Compound; Space group; Case; Theory; Remark; Result
Mg6S5Se; C2/m; Eu-on-Mg substitution, 8j site at (0.24, 0.33, 0.75); r²SCAN with HSE06 band edges; -; "unpaired-electron count n_unp at a net charge of +1 6; unpaired-electron count n_unp at a net charge of 0 7"
AsCa; P-62m; Ge-on-As substitution, 4h (1/3, 2/3, z) site with z = 0.22; r²SCAN+rVV10 with HSE06 band edges; further charges may be stable; "unpaired-electron count n_unp at a net charge of +1 2; unpaired-electron count n_unp at a net charge of 0 1"
GeMg2N4Sn; Pmn21; Ni-on-Sn substitution; r²SCAN with HSE06 band edges; -; "unpaired-electron count n_unp at a net charge of 0 4; unpaired-electron count n_unp at a net charge of -1 3"
wadeite (K2O9Si3Zr); -; P-on-Si substitution; r²SCAN with HSE06 band edges; further charges may be stable; "unpaired-electron count n_unp at a net charge of +1 0.00; unpaired-electron count n_unp at a net charge of 0 1; unpaired-electron count n_unp at a net charge of -1 0.00"
AsInSe3; C2/m; Ni-on-As substitution; r²SCAN+rVV10 with HSE06 band edges; further charges may be stable; "unpaired-electron count n_unp at a net charge of +3 0.00; unpaired-electron count n_unp at a net charge of -1 2"
BrHORb2; P21/m; S-on-Br substitution; r²SCAN+rVV10 with HSE06 band edges; -; "unpaired-electron count n_unp at a net charge of +1 2; unpaired-electron count n_unp at a net charge of 0 1; unpaired-electron count n_unp at a net charge of -1 0.00"
Br6K2Se; P4/mnc; Br-site vacancy, Wyck. 8h, x/a = 0.21, y/b = 0.3, z/c = 0; r²SCAN+rVV10 with HSE06 band edges; -; "unpaired-electron count n_unp at a net charge of +1 0.00; unpaired-electron count n_unp at a net charge of 0 1; unpaired-electron count n_unp at a net charge of -1 0.00"
Al2GeO6Sr; C2/c; Mg-on-Al substitution; r²SCAN with HSE06 band edges; -; "unpaired-electron count n_unp at a net charge of +1 0.00; unpaired-electron count n_unp at a net charge of 0 1; unpaired-electron count n_unp at a net charge of -1 0.00"